sulfur (space group P4_12_12, #92), P = 4 GPa; HSE06+D3(BJ) (remark: doubtful); DOS near EF (about ±0.2 eV) 0.310 states/eV per atom
Fe6PtNi2 (space group P-3m1); EAM (force field) (remark: without LO-TO splitting); highest optical phonon frequency at Γ 279 cm-1
EuMgAl3 (space group I-4m2); r2SCAN+SOC; DOS near EF (about ±0.2 eV) 0.760 states/eV per atom; maximum site-projected spin moment 6.470 μ_B; maximum absolute m_orb over all atomic sites 0.341 μ_B
ZnLaGe (space group P6_3/mmc, #194); rev-vdW-DF2; DOS near EF (about ±0.2 eV) 0.700 states/eV per atom; Hill shear modulus 52.76 GPa; isotropic Young's modulus in the Voigt–Reuss–Hill (VRH) scheme 127.2 GPa; elastic stiffness coefficient c11 155.3 GPa; elastic stiffness coefficient c12 39.56 GPa; elastic stiffness coefficient c13 40.65 GPa